At the rev-vdW-DF2 level, the reaction Ni(dmap)2* → Ni(dmap)* + dmap* on Al/Ni-terminated NiAl(110) precovered with 7.3 CH3 per nm² (1.64 nm² cell, dmap: 1-dimethylamino-2-propoxide) (remark: this method missed its lab check on clean surfaces' barriers; only an estimate, as no saddle converged; DFT didn't follow the whole path) shows a reaction barrier measured from the adsorbed reactant of 2.01 eV and an Ea,app (from the gas-phase reactant) of 1.21 eV.

At the RPBE//rev-vdW-DF2 level, the reaction cyclo[C(CH2CH3)(SiI2)CHCHCHCH]* → (EtCp)* + SiI2* on Ni/Si-terminated NiSi(010) (axes b < a < c) (remark: a lower path, on which other bonds change too, may exist; may include a sideways shift of the top layer, which this method favours; only an estimate, as no saddle converged) shows a reaction barrier measured from the adsorbed reactant of 1.07 eV.

At the RPBE//rev-vdW-DF2 level, the reaction HCOOH* → HCO* + OH* on Mo(110) precovered with 10.7 CO per nm² (1.12 nm² cell) (remark: the barrier may be too high, as the path starts above the reactants' lowest state; the reactant is unbound in this method, so this means little) shows a reaction barrier measured from the adsorbed reactant of 1.27 eV.

According to r2SCAN+rVV10//rev-vdW-DF2, the reaction Hf(N(CH3)2)(NH2)(Cp)* → Hf(HN(CH3)2)Cp(NH)* on Hf/N-terminated HfN(100) (remark: the same calculation in rev-vdW-DF2 missed its lab check) has a reaction barrier measured from the adsorbed reactant of 2.15 eV.

At the rev-vdW-DF2 level, the reaction Cu(hfac)(cod)* → Cu(cod)* + hfac* on Al-terminated θ-CuAl2(001) precovered with 3.8 C2H5 per nm² (1.83 nm² cell, cod: 1,5-cyclooctadiene, hfac: hexafluoroacetylacetonate) (remark: this method missed its lab check on clean surfaces' barriers; the layer rearranges into a higher form than its reference, and a lower one may exist; an adsorbed state may be short-lived; it may split as it lands) shows a reaction barrier measured from the adsorbed reactant of 0.17 eV.

According to RPBE//rev-vdW-DF2, the bond-breaking step CH3OH* → CH3O* + hydrogen adatom on iridium (111) with a preadsorbed CO density of 7.8 nm⁻² (1.03 nm² cell) (remark: the layer rearranges into a higher form than its reference, and a lower one may exist; the reactant is unbound in this method, so this means little) has a reaction barrier measured from the adsorbed reactant of 0.89 eV.

At the r2SCAN+rVV10//rev-vdW-DF2 level, the surface reaction CCHCHC_ads → CHCHC_ads + C_ads over Rh(100) (remark: the same calculation in rev-vdW-DF2 missed its lab check) shows a reaction barrier measured from the adsorbed reactant of 1.30 eV.

According to r2SCAN+rVV10//rev-vdW-DF2, the splitting of surface-bound NH3 into surface-bound NH2 and one H adatom on Ru(10-15) with C6H5C2H5 preadsorbed at an areal density of 1.8 nm⁻² (1.69 nm² cell, PhEt: ethylbenzene) (remark: the same calculation in rev-vdW-DF2 missed its lab check on clean surfaces' barriers) has a reaction barrier measured from the adsorbed reactant of 1.08 eV and a reverse reaction barrier with respect to separately adsorbed products of 1.94 eV.

At the r2SCAN+rVV10//rev-vdW-DF2 level, the reaction Al(CH3)2Cl* → Al(CH3)2* + Cl* on Al-terminated RuAl(100) precovered with 6.5 CH3 per nm² (1.07 nm² cell) (remark: the same calculation in rev-vdW-DF2 missed its lab check on clean surfaces' barriers; an adsorbed state may be short-lived; the saddle has no imaginary mode on a rigid slab; the layer rearranges into a higher form than its reference, and a lower one may exist) shows a reaction barrier measured from the adsorbed reactant of 0.92 eV.

According to RPBE//rev-vdW-DF2, hydrogen transfer from cyclo[C(CH2)CCHCHCH]* to the Al-terminated D0_23-ZrAl3(110) surface, giving cyclo[C(CH2)CCCHCH]* + H* has a reaction barrier measured from the adsorbed reactant of 1.34 eV.

According to rev-vdW-DF2, SiHF(a) → SiH(a) + F(a) on the Pt(111) facet (remark: this method missed its lab check; the saddle has no imaginary mode on a rigid slab) has a reaction barrier measured from the adsorbed reactant of 1.76 eV.

At the r2SCAN+rVV10//rev-vdW-DF2 level, the reaction WO(C2H4)Cl3* → WOCl3* + C2H4* on W(110) (remark: the same calculation in rev-vdW-DF2 missed its lab check; only an estimate, as no saddle converged) shows a reaction barrier measured from the adsorbed reactant of 0.92 eV.